Compound  Symmetry  Case  Method  Remark  Result
NV  P-6m2, No. 187  Pd_{i} diffusion  r2SCAN  -  Bader atomic charge of palladium in the transition-state configuration -0.02 e; magnetic moment of Pd at the transition state 0 μ_B; transition-state relaxation volume 24.5 Å3; minimum Pd-N distance at the transition state 1.84 angstrom; minimum Pd-V distance at the transition state 2.07 angstrom
AlSc  Pm-3m, No. 221  Pd incorporated on the Al sublattice (Pd_{Al})  r2SCAN  -  Pd Bader charge -1.84 e; magnetic moment on the Pd atom 0 μ_B; Ω_rel 0.7 Å3; shortest palladium-scandium distance 2.75 angstrom; shortest palladium-aluminum distance 2.96 angstrom
Al3Nb  I4/mmm, No. 139  Pd diffusing by the vacancy mechanism, on Al's site, paired with a vacancy of Al  r2SCAN  -  Bader charge on Pd in the most stable configuration -2.08 e; magnetic moment of Pd in the lowest-energy state 0 μ_B; ΔV_rel (ground state) -1.0 Å3; closest Pd-Al contact in the lowest-energy structure 2.64 angstrom; closest Pd-Nb contact in the lowest-energy structure 2.94 angstrom
an extra Pd atom in amorphous Ta39Al14N47  -  relaxed from the largest voids, mean over sites  r2SCAN  a learned potential made the glass  QB(Pd) at the TS of the lowest-Ea hop -1.12 e; Bader volume of Pd at the saddle point of the lowest-barrier hop 21.6 Å3; μ(Pd) at the saddle point, lowest-barrier hop 0 μ_B; d_min(Pd–X), X = any atom, at the lowest-energy-barrier saddle point 2.26 angstrom
Ru  P63/mmc, No. 194  brittle cleavage along a (0001) sheet of Pd solutes occupying Ru lattice sites, 3.95 Pd per nm² or 1 per 4 primitive cells of the plane, neutral cell, cut between atomic planes 2.13 Å apart, with Pd on the relaxed surface after cleaving  r2SCAN  -  Pd Bader charge -0.29 e; shortest palladium-ruthenium distance 2.711 angstrom; signed perpendicular distance Δz of Pd above the outermost atom of the host 0.19 angstrom
Si2Zr  Cmcm, No. 63  Pd diffusing by the vacancy mechanism, on Si's site, paired with a vacancy of Si, axes c < a < b  r2SCAN  -  Bader atomic charge of palladium in the transition-state configuration -0.71 e; magnetic moment of Pd at the transition state 0 μ_B; transition-state relaxation volume 0.5 Å3; minimum Pd-Si distance at the transition state 2.49 angstrom; minimum Pd-Zr distance at the transition state 2.73 angstrom
Pd atom inserted into amorphous Ru50Ti50  -  relaxed from the largest voids, mean over sites  r2SCAN  a learned potential made the glass  QB(Pd) at the TS of the lowest-Ea hop -1.05 e; Bader volume of Pd at the saddle point of the lowest-barrier hop 19.7 Å3; μ(Pd) at the saddle point, lowest-barrier hop 0 μ_B; d_min(Pd–X), X = any atom, at the lowest-energy-barrier saddle point 2.39 angstrom